Simulation summary

Crystal, Space group, Method, DOS at E_F [per eV per atom]
Ba2IrPt3Sb4, P-4m2, r2SCAN, 0.57
orthorhombic Mg2TiRh3, "Cmmm, #65", r2SCAN, 0.32
orthorhombic CrU2N3, "Immm, #71", r2SCAN, 0.69
tetragonal BaPdCu5P2, "P4/mmm, #123", r2SCAN, 0.36
trigonal CaLaNi2P2, "P-3m1, #164", r2SCAN, 0.33
NiRh3Ir, P-1, r2SCAN, 1.24
monoclinic Ba2Pt3NbO12, "C2, #5", r2SCAN, 0.19
cubic CaLaPdZn, "F-43m, #216", r2SCAN, 0.70